First-principles data

r2SCAN shifted to the HSE06 gap + spin-orbit coupling run on CsTl3Br4 in Cmmm finished: refractive index along the a axis at 589 nm = 2.16, index of refraction along b at a wavelength of 589 nm = 2.17, refractive index along the c axis at 589 nm = 2.17
r2SCAN meta-GGA run on Sr2PdRhN2 in Pmmm finished: average net Bader charge per Sr atom = 1.45 e, average net Bader charge per Pd atom = -0.10 e, average net Bader charge per Rh atom = -0.18 e, average net Bader charge per N atom = -1.31 e
r2SCAN meta-GGA run on ScRh3Zn2 in P-3m1 finished: average interband contribution to Im(ε) in the 800–2500 nm range = 22
r2SCAN+rVV10 run on BiCu2InSe4 in I-42m (remark: elastically unstable) finished: theoretical density = 6.17 g/cm^3
r2SCAN meta-GGA run on YPt2CuAl in I-4m2 finished: D(E_F) = 0.40 per eV per atom
r2SCAN meta-GGA run on FrGa(SO4)2 in P-3 finished: Ga 4s PDOS per atom integrated over occupied states = 0.5, mean energy of the filled gallium 4s states measured from the valence band edge = -8.52 eV, Ga 4p PDOS per atom integrated over occupied states = 0.9, mean energy of the filled gallium 4p states measured from the valence band edge = -6.58 eV, S 3p PDOS per atom integrated over occupied states = 1.2, mean energy of the filled sulfur 3p states measured from the valence band edge = -6.03 eV
r2SCAN meta-GGA run on HfPtAl5 in P4/mmm finished: ρλ along the worst axis = 25.3 ×10⁻¹⁶ Ω m²
r2SCAN meta-GGA run on Li4TaNb3O12 in R3 finished: mean atoms-in-molecules (AIM) basin volume for Li = 3.1 Å3, mean atoms-in-molecules (AIM) basin volume for Ta = 9.2 Å3, mean atoms-in-molecules (AIM) basin volume for Nb = 9.1 Å3, mean atoms-in-molecules (AIM) basin volume for O = 13.6 Å3
r2SCAN+rVV10 shifted to the HSE06 gap run on Ga2Se2S in Imm2 finished: static index of refraction (electronic only) = 2.53, high-frequency dielectric constant = 6.39, n(589 nm) = 2.70, Δn (long-wavelength limit) = 0.034, birefringence at 589 nm = 0.012, photon energy at which the direct absorption coefficient reaches 1 μm⁻¹ = 2.69 eV
r2SCAN meta-GGA run on ordered Ba0.75Ca0.25Pt2 in R3m finished: average net Bader charge per Ba atom = 1.23 e, average net Bader charge per Ca atom = 1.44 e, average net Bader charge per Pt atom = -0.64 e
r2SCAN meta-GGA run on YbRh in Pm-3m finished: imaginary part of the interband dielectric function at 0.5 eV = 43, imaginary part of the interband dielectric function at 0.75 eV = 33, imaginary part of the interband dielectric function at 1 eV = 35, imaginary part of the interband dielectric function at 1.25 eV = 26, imaginary part of the interband dielectric function at 1.5 eV = 16, imaginary part of the interband dielectric function at 2 eV = 11
r2SCAN meta-GGA run on Na3SiO3(OH)·H2O in P21/c finished: m_e* (DOS) = 0.48 m0, effective density of states in the conduction band at 300 K = 8.3e+18 cm⁻³, CB1–CB2 separation = 1.50 eV, hole effective mass m_p* = 28 m0, hole DOS effective mass = 14 m0, effective density of states in the valence band at 300 K = 1.3e+21 cm⁻³
r2SCAN meta-GGA run on Mn4Sb3Te in P-6m2 finished: maximum local spin magnetic moment μ_spin within a sphere = 4.22 μ_B, stabilization energy of the best altermagnetic state over the best competing magnetic state = -81 meV per magnetic atom
r2SCAN meta-GGA run on NaPaOS2 in Cmcm finished: average net Bader charge per Na atom = 0.87 e, average net Bader charge per Pa atom = 2.58 e, average net Bader charge per O atom = -1.20 e, average net Bader charge per S atom = -1.13 e
r2SCAN+rVV10 shifted to the HSE06 gap run on Tl3TaSe2S2 in Fmm2 finished: refractive index along the a axis at 589 nm = 2.98, index of refraction along b at a wavelength of 589 nm = 2.99, refractive index along the c axis at 589 nm = 3.00
r2SCAN+rVV10 run on Ba2CaPd3Bi4 in P-4m2 finished: Bi 6p PDOS per atom integrated over occupied states = 3.9, centroid of the occupied Bi 6p PDOS (E_F = 0) = -2.40 eV
r2SCAN+rVV10 shifted to the HSE06 gap run on CdSc2Se4 in Fd-3m finished: direct-transition absorption coefficient α(589 nm) = 1.0 per μm, photovoltaic efficiency limit of a 0.5 μm film from direct optical transitions = 24.2 %
r2SCAN+rVV10 run on Cs2SrCeSe4 in P2/m finished: nearest-neighbour bond length d(Ce–Se) = 2.83 Å, nearest-neighbour bond length d(Sr–Se) = 3.09 Å, nearest-neighbour bond length d(Cs–Se) = 3.52 Å
r2SCAN+U+rVV10 run on FePCl8 in Pbcm finished: ΔE_f = -0.9 eV atom⁻¹
r2SCAN meta-GGA run on Y2UPuO8 in Pmmm finished: volume per atom = 13 Å³/atom
r2SCAN meta-GGA run on NiAuF in Cmc21 finished: plasma frequency = 2.05 eV, Fermi-surface rms average of v_F = 2.73 ×10⁵ m/s, resistivity–mean free path product (ρλ) = 35.8 ×10⁻¹⁶ Ω m², lowest Drude plasma frequency = 0.93 eV, ω_p,max = 3.00 eV, best-axis ρλ = 18.5 ×10⁻¹⁶ Ω m²
r2SCAN meta-GGA run on BaPdPt2Ga4 in R-3m finished: bandwidth of hyperbolic dispersion = 0.00 eV, average interband contribution to Im(ε) in the 800–2500 nm range = 36
r2SCAN meta-GGA run on Sr2AgZn3 in Fmmm finished: plasma frequency = 4.84 eV, Fermi-surface rms average of v_F = 5.98 ×10⁵ m/s, resistivity–mean free path product (ρλ) = 14.0 ×10⁻¹⁶ Ω m², lowest Drude plasma frequency = 4.25 eV, ω_p,max = 5.11 eV, best-axis ρλ = 12.6 ×10⁻¹⁶ Ω m²
r2SCAN meta-GGA run on Ti4W2Si3C3 in C2/c finished: volume-normalized absorption cross section of a small nanosphere in water (400–700 nm) = 14 μm²/μm³, volume-normalized absorption cross section of a small nanosphere in water (700–1350 nm) = 6.4 μm²/μm³